r2SCAN+rVV10 run on polar orthorhombic (Pca21) Hf0.5Zr0.5O2 with Ba on 3.12% of the cation sites and compensating vacancies on 1.56% of the O sites, +3% biaxial strain relative to the polar phase's (111) plane, lowest-energy orientation for this phase, one Zr16Hf15BaO63 SQS cell (remark: not checked against measurements) finished: ΔE vs. polar Pca21 film = 0.0 meV per formula unit
HSE06 on r2SCAN+rVV10 geometries run on Pca2₁ Hf0.5Zr0.5O2, -2% biaxial strain relative to the polar phase's (011) plane, lowest-energy orientation for this phase, one Hf16Zr16O64 SQS cell (remark: not checked against measurements) finished: ΔE vs. polar Pca21 film = 0.0 meV per formula unit